We ran r²SCAN on LiH [Fm3̄m, #225] (uniaxial [110] strain of +3%, laterally clamped) and found that its E(ε) − E(0) is 2.121 meV per atom and its uniaxial tensile stress (negative in compression) is 2.741 GPa. We ran GGA-PBEsol on rhombohedral perovskite LaGaO₃ ((0001) in-plane biaxial strain of +0.75%) and found that its E(ε) − E(0) is 1.365 meV per atom and its average in-plane normal stress (+ tensile, − compressive) is 2.735 GPa. We ran non-SCC DFTB (tight binding) on alpha-cristobalite SiO2 [P41212] (+2% uniaxial strain along [001]) and found that its E(ε) − E(0) is 0.641 meV per atom and its uniaxial tensile stress (negative in compression) is 0.762 GPa. We ran PET-OMAD-S (machine-learned potential) on Hf₂ZrTiO₈ [I4̄2m, #121] (under uniaxial strain of +1.6% in the [100] direction) and found that its E(ε) − E(0) is 2.481 meV per atom and its uniaxial tensile stress (negative in compression) is 4.703 GPa. We ran GGA-PBE on In₂GaN₂As [P3m1, #156] (under uniaxial strain of -1% in the [0001] direction) and found that its E(ε) − E(0) is 0.839 meV per atom and its uniaxial tensile stress (negative in compression) is -1.380 GPa. When In2AlAsSb2 [P3m1] (-1.6% biaxial strain in the (0001) plane) is calculated with MACE-MPA-0 (machine-learned potential), the E(ε) − E(0) is 4.485 meV per atom and the average in-plane normal stress (+ tensile, − compressive) is -1.438 GPa. We ran r²SCAN on K₂PO₃F [Pnma, #62] (under uniaxial strain of +2.4% in the [100] direction) and found that its E(ε) − E(0) is 1.057 meV per atom and its uniaxial tensile stress (negative in compression) is 1.078 GPa. We ran r²SCAN on In₂GaAlP₄ [Cm, #8] ((001)-plane biaxial strain: -3%, cell clamped out of plane) and found that its E(ε) − E(0) is 25.08 meV per atom and its average in-plane normal stress (+ tensile, − compressive) is -6.222 GPa. We ran PET-OMAD-S (machine-learned potential) on fluorite-type CoSi2 [Fm-3m] (-2.25% biaxial strain in the (111) plane, other dimensions held) and found that its E(ε) − E(0) is 17.17 meV per atom and its average in-plane normal stress (+ tensile, − compressive) is -9.442 GPa. When VTiTaC₃ [I4mm, #107] ((001)-plane biaxial strain: +1.6%, cell clamped out of plane) is calculated with PET-OMat-S (machine-learned potential), the E(ε) − E(0) is 11.01 meV per atom and the average in-plane normal stress (+ tensile, − compressive) is 10.35 GPa. We ran r²SCAN on K₄ZnBiAs [R3m, #160] ((101̄0)-plane biaxial strain: +1%, cell clamped out of plane) and found that its E(ε) − E(0) is 0.923 meV per atom and its average in-plane normal stress (+ tensile, − compressive) is 0.356 GPa. When Sc₃Al₂N₅ [C2/m, #12] ((100) in-plane biaxial strain of -3%) is calculated with GGA-PBEsol, the E(ε) − E(0) is 30.33 meV per atom and the average in-plane normal stress (+ tensile, − compressive) is -16.48 GPa. When MgZn4O5 [Imm2] (-1.2% uniaxial strain along [010]) is calculated with PET-MAD-S 1.6 (machine-learned potential), the E(ε) − E(0) is 0.585 meV per atom and the uniaxial tensile stress (negative in compression) is -1.366 GPa. We ran PET-OMat-S (machine-learned potential) on BeZn3Te4 [P3m1] (+1.8% shear strain between [1-100] and [0001]) and found that its E(ε) − E(0) is 0.563 meV per atom and its shear component of the stress tensor is 0.361 GPa. We ran EAM (force field) on tetrataenite (NiFe) ((001) in-plane biaxial strain of +1%) and found that its E(ε) − E(0) is 0.987 meV per atom and its average in-plane normal stress (+ tensile, − compressive) is 1.455 GPa. We ran LDA on tetradymite-type Sb₂SeTe₂ [R3̄m, #166] ((0001) in-plane biaxial strain of -1%) and found that its E(ε) − E(0) is 1.705 meV per atom and its average in-plane normal stress (+ tensile, − compressive) is -0.903 GPa.